Calculated properties

Crystal, Case, Theory, Remark, Binding energy (positive if bound) relative to interstitial H 5.8 Å into the amorphous InGaZnO4 (Fermi level at the VBM of amorphous InGaZnO4) [eV], Binding energy (positive if bound) relative to interstitial H 5.8 Å into the amorphous InGaZnO4 (Fermi level at mid-gap of amorphous InGaZnO4) [eV]
Mg_Ga with added H near the a-HfO2/a-InGaZnO4 interface, 3.1 Å into the amorphous InGaZnO4 from interface 1, HSE, one site in one model; its depth differs with its charge; not checked against measurements, 0.27, 0.27